Crystal	Symmetry	Theory	Absorption of a small sphere in water (400 to 700 nm) [μm²/μm³]	Absorption of a small sphere in water (700 to 1350 nm) [μm²/μm³]
hexagonal Ta₅Al₃C	P6₃/mcm, No. 193	r²SCAN	13	4.6
NbIrIn	P-62m	r²SCAN	9.8	2.9
orthorhombic Sr₂IrIn	Amm2, No. 38	r²SCAN	23	7.1
orthorhombic La₆ScMg₅	Cmmm, No. 65	r²SCAN	19	4.9
rhombohedral Mg₃Zr₂	R-3m, No. 166	r²SCAN	14	2.8
orthorhombic ScGa₅	Cmmm, No. 65	r²SCAN	7.0	2.1
tetragonal Hf₄InGe₇	I-4m2, No. 119	r²SCAN	10	3.4
orthorhombic Sc₂Ag₃In₃	Pmmm, No. 47	r²SCAN	22	5.7
tetragonal YCoIrSi₂	I-4m2, No. 119	r²SCAN	18	5.7
tetragonal ScTi₂ZnC	P4/mmm, No. 123	r²SCAN	14	4.4
SrCu3Sb2	C2/m	r²SCAN	13	6.9
orthorhombic YAg₆Sn₆	Immm, No. 71	r²SCAN	13	3.3